BaPtInSn₂ intermetallic [Imm2, #44] by PBEsol → bulk elastic modulus 67 GPa
titanium indium silicide TiInSi [Cmcm, #63] by PBEsol → bulk elastic modulus 109 GPa
Sn8S3Se4Te [R3m] by PET-MAD-S 1.6 (machine-learned potential) → bulk elastic modulus 29 GPa
LuLi2GaS4 [I-4] by PBEsol → bulk elastic modulus 40 GPa
SnRbK₃GeAs₄ [P1, #1] by PBEsol → bulk elastic modulus 21 GPa
VK₂Br₃F [Immm, #71] by PBEsol (remark: not the ground state) → bulk elastic modulus 29 GPa
magnesium cadmium tungsten nitride MgCd₂WN₄ [I4̄2m, #121] by PBEsol → bulk elastic modulus 130 GPa
Sn₃Rh₃Zr₃Li₂Na [Imm2, #44] by MACE-MPA-0 (machine-learned potential) → bulk elastic modulus 125 GPa